MoO2* → MoO* + O* on Mo(110) already carrying 7.1 × 10¹⁴ C adatoms/cm², cell cross-section 1.12 nm^2
functional: rev-vdW-DF2
remark: this method missed its lab check on clean surfaces' barriers; the surface itself rearranges; the layer has a lower arrangement that the search missed; the search may have missed a lower arrangement of the layer; may include a further rebuilding of the surface
intrinsic activation energy of the surface step, from the adsorbed reactant: 1.33 eV

the reaction CH3CH2I* → CH2CH2I* + H* on Rh(111) precovered with 1.3 hfac per nm², 1.57 nm² cell, hfac: hexafluoroacetylacetonate
functional: RPBE//rev-vdW-DF2
remark: further bonds break past the saddle
intrinsic activation energy of the surface step, from the adsorbed reactant: 1.02 eV